Computed values

compound, symmetry, system, functional, remark, lowest optical phonon frequency at Γ (imaginary shown as negative) [cm-1]
ordered Si0.25Ge0.75, P-4m2, "+3.6% biaxial strain in (001), no Poisson relaxation", Tersoff (force field), -, 162.1
ZrHfO4, P-4m2, at 9 GPa, PET-OMAD-S (machine-learned potential), -, 131.7
BeZnSe2, P3m1, "+3% shear, axes [1-100] and [0001]", PET-OMat-S (machine-learned potential), -, 72.98
AlGaCO, R3m, at a pressure of 20 GPa, MACE-MPA-0 (machine-learned potential), -, 124.9
Sr2BiTaO6, Pmm2, -, rVV10, -, -60.83
ordered Hf0.5Zr0.5SSe, Pm, +2.4% [010] uniaxial strain, PBE+D3(BJ), -, 64.70
TaRuRhCo, Pmmm, +1.5% [010] uniaxial strain, PBEsol, -, 131.0
AgInAsI, R3m, -, LDA, -, 25.71
fluorite-type CoSi2, Fm-3m, -2.25% biaxial strain in the (110) plane, PBEsol, -, 339.3
Ba2SnPbO6, I4/m, -, SevenNet-l3i5 (machine-learned potential), -, 13.63
ordered W0.25Mo0.75O2, R-3, -, MACE-MPA-0 (machine-learned potential), -, 117.0
HgTaO3, Pm-3m, -, PBE, -, -110.5
CuPt-ordered GaAlAs2, R3m, -, r2SCAN, -, 70.85
elemental sulfur, P3221, -1.5% [1-100] uniaxial strain, PBE+D3(BJ), -, 135.8
ordered Hf0.5Zr0.5MoN2, Pmm2, -, MACE-MPA-0 (machine-learned potential), doubtful: it relaxed to a cell whose proportions differ from the given one's by over 8%, -100.7
B2 LaHg, -, +1.5% (001) biaxial strain, CHGNet 0.3.0 (machine-learned potential), -, 61.53